Simulation summary

MgCdZn$_4$Te$_6$ (Cm); r2SCAN meta-GGA; energy of formation: -0.64 eV/atom
H$_6$VO$_3$F$_3$ (R3m), under an applied pressure of 1.5 GPa; v2-sregTM (remark: doubtful); mean electron mass: 8.31 m_e
Rb$_2$MgCl$_2$Br$_2$ (I4/mmm); DFT (PBEsol); volume: 30.0 Å³/atom
Lu2IrCo (P4/mmm), at 2.5 GPa; r2SCAN meta-GGA; net moment: 0.14 μB/atom
Hf3Zr3N2 (R32), at 9 GPa; r2SCAN meta-GGA; change in volume: -5.245 %
Ca$_4$H$_6$BrCl (C2/m), +3% strain along the [010] axis, no transverse cell relaxation; MS0; hole mass (harmonic mean over directions): 0.318 m_e
Sc$_4$CoCu$_2$Ga (R$\bar{3}$m); DFT (PBEsol) (remark: without LO-TO splitting); top optical phonon: 256 cm-1
SiF$_4$ (C2/c), under biaxial strain of +2% in the (001) plane; rVV10 (remark: doubtful); hole mass (harmonic mean over directions): 7.310 m_e